formula & symmetry & method & remark & calculated band gap [eV] \\
\hline
rhombohedral ordered Mg0.2Hg0.8Se0.2Te0.8 & R3m, #160 & GAM & - & 0.00 \\
ZrCrN & P4/nmm & PBEsol+DMFT & - & 0.00 \\
tetragonal Al2InPAs2 & I-4m2, #119 & HSE06 & - & 2.03 \\
monoclinic ordered CaHf0.5Zr0.5N2 & P2/m, #10 & r2SCAN & - & 0.83 \\
monoclinic PtPdV4 & P2/m, #10 & optB88-vdW & - & 0.00 \\
orthorhombic Ag3CoLa2Si4 & C222, #21 & PBEsol & not the ground state & 0.00 \\
tetragonal InCd2LiTe4 & I-42m, #121 & LAK & - & 1.79 \\
hexagonal Co5Cr & P-62m, #189 & PBEsol & doubtful & 0.00 \\
monoclinic Co3KCs2Se6 & C2/m, #12 & PBEsol & - & 0.51 \\
La4Ni3PtBi4 & P-43m & HISS+SOC & doubtful: the gap is so narrow that the bands may be crossed or inverted & 0.08 \\
tetragonal HfSc2Zn & P4/mmm, #123 & r²SCAN+SOC & - & 0.00 \\
monoclinic SrP4 & P21/c, #14 & OFR2 & - & 0.35 \\